We ran HSE on the oxygen-tungsten pair (O_i–W_Hf) in ordered Hf0.5Zr0.5O2 (Pc) (polar orthorhombic phase, Hf and Zr in alternate (001) planes, charge -2, spin 1, about C1 symmetry, nucleus: Hf with 7 O at 2.05 to 2.24 Å, 3.5 Å from the atom with the most spin) (remark: hardly checked against measurements for such a metal; the isotropic part lacks core polarization) and found that its ¹⁷⁷Hf A-tensor eigenvalue of smallest magnitude is 9.97 MHz, its ¹⁷⁷Hf A-tensor eigenvalue of intermediate magnitude is 10.4 MHz and its principal component of A(¹⁷⁷Hf) with the largest absolute value is 11.4 MHz.
We ran HSE on strontium on the hafnium site (SrHf) in HfO2 (hafnium(IV) oxide) (Pca21) (charge -1, spin 1/2, about C1 symmetry, nucleus: Hf with 7 O at 2.01 to 2.32 Å, 2.08 Å from the atom with the most spin) (remark: this charge is never the stable one; the electron may be partly the host's own; the isotropic part lacks core polarization) and found that its ¹⁷⁷Hf A-tensor eigenvalue of smallest magnitude is -23.2 MHz, its ¹⁷⁷Hf A-tensor eigenvalue of intermediate magnitude is -23.8 MHz and its principal component of A(¹⁷⁷Hf) with the largest absolute value is -26.4 MHz.
When the hafnium-hafnium pair (HfAl–HfAl) in w-aluminium nitride (charge 0, spin 1, about Cs symmetry, nucleus: Hf with 5 N at 2.05 to 2.90 Å, part of the defect and with the most spin, mean of 2 alike) is calculated with HSE (remark: hardly checked against measurements for such a metal; the ground state is unsure; the orbital term is left out, and may be large; the isotropic part lacks core polarization), the ¹⁷⁷Hf A-tensor eigenvalue of smallest magnitude is 42.7 MHz, the ¹⁷⁷Hf A-tensor eigenvalue of intermediate magnitude is 46.2 MHz and the principal component of A(¹⁷⁷Hf) with the largest absolute value is 87.3 MHz.
When the nitrogen-nitrogen pair (NO–NO) in zircon-type hafnium(IV) silicate (charge -1, spin 1/2, about C1 symmetry, nucleus: Hf with 7 O at 2.11 to 2.29 Å and 1 N at 2.14 Å, 2.14 Å from the atom with the most spin) is calculated with HSE (remark: this charge is never the stable one; the isotropic part lacks core polarization), the ¹⁷⁷Hf A-tensor eigenvalue of smallest magnitude is -19.4 MHz, the ¹⁷⁷Hf A-tensor eigenvalue of intermediate magnitude is -21.7 MHz and the principal component of A(¹⁷⁷Hf) with the largest absolute value is -23.5 MHz.